LAK on r2SCAN geometries run on amorphous InGaZnO4, Ga atom (bonded to 4 O; 3.90 Å from the defect) at an O vacancy holding one H (charge +1; as H on metal; the missing O was bonded to 1 In and 2 Zn; nearest metals Zn at 2.0 Å, In at 2.1 Å, Zn at 2.3 Å, Ga at 2.8 Å and Ga at 3.0 Å) (remark: such values missed their lab check; a learned potential made the glass) finished: ⁷¹Ga NMR quadrupolar coupling parameter C_Q = 11.1 MHz